Simulation summary

[harmonic transition-state theory on RPBE//rev-vdW-DF2] SiH2F2(ads) → SiHF2(ads) + H(ads) on the Rh(211) surface (remark: it probably has a faster way to split; no saddle, as the path falls straight to the products; a reactant or product has no intact minimum; further bonds break past the saddle): log10 k_b (s⁻¹ per site, unit coverages) at 300 °C = 13.1
[harmonic transition-state theory on optB88-vdW//rev-vdW-DF2] reaction MoHCp2* → MoH(Cp)* + (Cp)* on Mo(111) (remark: the same calculation in rev-vdW-DF2 missed its lab check on barriers): log10 k_b (s⁻¹ per site, unit coverages) at 300 °C = 4.3
[harmonic transition-state theory on r2SCAN+rVV10//rev-vdW-DF2] CH3OH(a) → CH3(a) + OH(a) on Ru(10-15) precovered with 5.9 × 10¹⁴ C2H5/cm², cell cross-section 1.35 nm^2 (remark: the same calculation in rev-vdW-DF2 missed its lab check on clean surfaces' barriers; the layer rearranges into a higher form than its reference, and a lower one may exist; the layer rearranges into a lower form than its reference; the layer has a lower arrangement that the search missed; the search may have missed a lower arrangement of the layer): log10 k_b (s⁻¹ per site, unit coverages) at 300 °C = -4.0
[harmonic transition-state theory on optB88-vdW//rev-vdW-DF2] Cl loss from adsorbed SiHCl3 to give SiHCl2* and Cl* on Ni/Si-terminated NiSi(111) with 7.8 atoms/nm² of predeposited Ni, cell cross-section 1.16 nm^2 (remark: the same calculation in rev-vdW-DF2 missed its lab check on clean surfaces' barriers; an adsorbed state may be short-lived; only an estimate, as no saddle converged): log10 k_b (s⁻¹ per site, unit coverages) at 300 °C = 0.6
[harmonic transition-state theory on RPBE//rev-vdW-DF2] reaction Si2H6* → 2 SiH3* on Co/Si-terminated CoSi(100) precovered with 1.9 (EtCp) per nm², cell cross-section 1.56 nm^2 (remark: the barrier may be too high, as the path starts above the reactants' lowest state; a lower path, on which other bonds change too, may exist): log10 k_b (s⁻¹ per site, unit coverages) at 300 °C = 3.1, decadic logarithm of the reactive sticking coefficient at 300 °C in the absence of blocking by the layer = -3.7